First-principles data

When Sr2NiAuN (P4/mmm) is calculated with SCAN+rVV10, the calculated E_gap is 0.0 eV.
We ran HISS on Nb5Co (P2/m, #10) and found that its calculated E_gap is 0.0 eV.
We ran DFT (PBEsol) on W2Pt (I4/mcm) and found that its calculated E_gap is 0.0 eV.
When KScO2 (P4/nmm) is calculated with DFT (PBEsol), the calculated E_gap is 3.7 eV.
When Sn3Ge8Pb (P3m1, #156) ((11-20) biaxial strain, ε = -0.75%) is calculated with r2SCAN+rVV10, the calculated E_gap is 0.0 eV.
When AsSeCl (P3m1, #156) (external pressure of 4 GPa) is calculated with HSE06+D3, the calculated E_gap is 1.5 eV.
When ZrTiPbO2 (Cmcm, #63) is calculated with LDA (VWN), the calculated E_gap is 0.0 eV.
When ordered Ge0.625Si0.375 (Amm2, #38) is calculated with DFT (PBEsol), the calculated E_gap is 0.2 eV.